First-principles data

According to PBEsol, orthorhombic HfTiSi<sub>4</sub>(010) surface (#38) (7.2 Å film) has a density of states within about 0.2 eV of the Fermi level of 0.719 states/eV per atom.

At the LDA level, monoclinic TiSn<sub>2</sub>Se<sub>6</sub> (#12) shows a density of states within about 0.2 eV of the Fermi level of 0.321 states/eV per atom.

At the r2SCAN level, monoclinic PtPdGeSi(010) surface (#11) (5.4 Å film) shows a density of states within about 0.2 eV of the Fermi level of 0.450 states/eV per atom.

According to r2SCAN, trigonal In<sub>2</sub>NP (#156) has a density of states within about 0.2 eV of the Fermi level of 0.092 states/eV per atom.